DFT results

* scandium oxyfluoride (ScOF) in C2/m, (100) surface: r2SCAN+rVV10 IP 7.92 eV
* BeAl₂SiN₄ in I4̄, Vac_N×, nitrogen-rich environment: r2SCAN formation energy E_f 6.05 eV
* NaSiO(OH)₃ in P2₁3: r2SCAN+rVV10 average volume per atom 10.4 Å³/atom
* thallium(I) orthovanadate (Tl₃VO₄) in Imm2: HSE06 calculated direct gap Eg^dir 3.43 eV, calculated SOC-corrected band gap 3.01 eV
* SbBO₃ in P2₁/c: r2SCAN mean surface energy of the equilibrium morphology 0.22 J/m2
* ordered SnSe₀.₇₅S₀.₂₅ in R3̄m: r2SCAN+rVV10 average volume per atom 28.1 Å³/atom
* G-phase Zr₆Co₁₆Ge₇: r2SCAN net spin moment 0.00 μB/atom
* Ti18Al5Sb6N9 in Cm: r2SCAN formation enthalpy -1.14 eV/atom